First-principles data

## MgZn2O3 in Imm2, orthorhombic
r2SCAN results
powder SHG coefficient: 4.58 pm/V
maximum SHG coefficient d for parallel pump and harmonic polarizations: 6.58 pm/V
Miller's delta: 0.234 pm/V

## MgZrWO6 in P4_2nm, tetragonal
r2SCAN results
powder SHG coefficient: 2.66 pm/V
maximum SHG coefficient d for parallel pump and harmonic polarizations: 6.54 pm/V
Miller's delta: 0.046 pm/V

## AgZnGaS3 in Cm, monoclinic
r2SCAN results
powder SHG coefficient: 16.1 pm/V
maximum SHG coefficient d for parallel pump and harmonic polarizations: 29.9 pm/V
Miller's delta: 0.126 pm/V

## low quartz (silica)
r2SCAN results
powder SHG coefficient: 0.24 pm/V
maximum SHG coefficient d for parallel pump and harmonic polarizations: 0.34 pm/V
Miller's delta: 0.090 pm/V

## La4Ge3S12 in R3c
r2SCAN results
powder SHG coefficient: 5.95 pm/V
maximum SHG coefficient d for parallel pump and harmonic polarizations: 9.08 pm/V
Miller's delta: 0.037 pm/V

## ZnGa2TeS3 in P1, triclinic
r2SCAN results
powder SHG coefficient: 26.5 pm/V
maximum SHG coefficient d for parallel pump and harmonic polarizations: 43.8 pm/V
Miller's delta: 0.173 pm/V

## Ga3VO7 in R3m, rhombohedral
r2SCAN results
powder SHG coefficient: 4.24 pm/V
maximum SHG coefficient d for parallel pump and harmonic polarizations: 9.68 pm/V
Miller's delta: 0.177 pm/V

## SnTa(PO4)3 in R3c, rhombohedral
r2SCAN results
powder SHG coefficient: 1.21 pm/V
maximum SHG coefficient d for parallel pump and harmonic polarizations: 1.84 pm/V
Miller's delta: 0.191 pm/V

## Sr3LaNb3O12 in R3, rhombohedral
r2SCAN results
powder SHG coefficient: 1.79 pm/V
maximum SHG coefficient d for parallel pump and harmonic polarizations: 2.42 pm/V
Miller's delta: 0.041 pm/V

## zinc blende magnesium sulfide
r2SCAN results
powder SHG coefficient: 1.18 pm/V
maximum SHG coefficient d for parallel pump and harmonic polarizations: 1.61 pm/V
RI: 1.939
Miller's delta: 0.056 pm/V
measured: MgS (B1, Fm-3m): refractive index = 2.271 (at 589 nm)

## As2Te2O9 in Cc, monoclinic
r2SCAN results
powder SHG coefficient: 2.63 pm/V
maximum SHG coefficient d for parallel pump and harmonic polarizations: 4.70 pm/V
Miller's delta: 0.101 pm/V

## SrSe3 in P-42_1m, tetragonal
r2SCAN results
powder SHG coefficient: 7.03 pm/V
maximum SHG coefficient d for parallel pump and harmonic polarizations: 9.61 pm/V
Miller's delta: 0.020 pm/V

## Zn3WN4 in Pmn2_1, orthorhombic
r2SCAN results
powder SHG coefficient: 11.5 pm/V
maximum SHG coefficient d for parallel pump and harmonic polarizations: 18.0 pm/V
Miller's delta: 0.075 pm/V

## LaBiO3 in C2/c, monoclinic
r2SCAN results
powder SHG coefficient: 0.00 pm/V
maximum SHG coefficient d for parallel pump and harmonic polarizations: 0.00 pm/V

## K2NdP5O15 in Cc, monoclinic
r2SCAN results
powder SHG coefficient: 0.11 pm/V
maximum SHG coefficient d for parallel pump and harmonic polarizations: 0.19 pm/V
Miller's delta: 0.034 pm/V

## Ag2CuTaTe4 in P-42m, tetragonal
r2SCAN results
powder SHG coefficient: 9.05 pm/V
maximum SHG coefficient d for parallel pump and harmonic polarizations: 12.4 pm/V
Miller's delta: 0.034 pm/V

## Ba2(NO3)(OH)3 in P-62m, hexagonal
r2SCAN results
powder SHG coefficient: 0.11 pm/V
maximum SHG coefficient d for parallel pump and harmonic polarizations: 0.16 pm/V
Miller's delta: 0.020 pm/V

## zinc sulfate in F-43m, cubic
r2SCAN results
powder SHG coefficient: 0.04 pm/V
maximum SHG coefficient d for parallel pump and harmonic polarizations: 0.06 pm/V
RI: 1.412
Miller's delta: 0.045 pm/V
measured: ZnSO4 (zincosite): refractive index = 1.669 (at 589 nm)

## indium(III) telluride in Cc, monoclinic
r2SCAN results
powder SHG coefficient: 115 pm/V
maximum SHG coefficient d for parallel pump and harmonic polarizations: 259 pm/V
Miller's delta: 0.237 pm/V

## germanium monosulfide in Imm2, orthorhombic
r2SCAN results
powder SHG coefficient: 21.9 pm/V
maximum SHG coefficient d for parallel pump and harmonic polarizations: 50.3 pm/V
Miller's delta: 0.062 pm/V

## La3AgSiS7 in P63
r2SCAN results
powder SHG coefficient: 2.45 pm/V
maximum SHG coefficient d for parallel pump and harmonic polarizations: 2.90 pm/V
Miller's delta: 0.015 pm/V

## Ag5(BF4)F4 in I-4, tetragonal
r2SCAN results
powder SHG coefficient: 2.07 pm/V
maximum SHG coefficient d for parallel pump and harmonic polarizations: 2.83 pm/V
Miller's delta: 0.240 pm/V

## ordered Ba0.75Ca0.25O in Amm2, orthorhombic
r2SCAN results
powder SHG coefficient: 1.89 pm/V
maximum SHG coefficient d for parallel pump and harmonic polarizations: 2.66 pm/V
Miller's delta: 0.087 pm/V

## SrAg2SnSeS3 in P1, triclinic
r2SCAN results
powder SHG coefficient: 6.63 pm/V
maximum SHG coefficient d for parallel pump and harmonic polarizations: 11.7 pm/V
Miller's delta: 0.036 pm/V